First-principles data

* PdSi [Pnma], randomly distributed Si_Pd substitutional defects, c = 6.2/100 per lattice site, or 12% relative to Pd sites only: DFT (PBEsol) (remark: a cell changed shape, which a film might not allow) root-mean-square displacement of the atoms from their lattice sites 0.15 Å, largest principal strain against the perfect crystal at equal volume (in any cell, uncertain by up to 2 points) 3.7 %
* RuO4* dissociation to RuO3* + O* on O/Ru(0001) with an initial coverage of 5.9 O atoms/nm², 1.02 nm² of surface per periodic cell: optB88-vdW//rev-vdW-DF2 (remark: the same calculation in rev-vdW-DF2 missed its lab check on clean surfaces' barriers; no saddle was found on the path; the clean surface's value is doubtful) energy of the proposed path's top less that on the clean surface, both relative to the gas 1.13 eV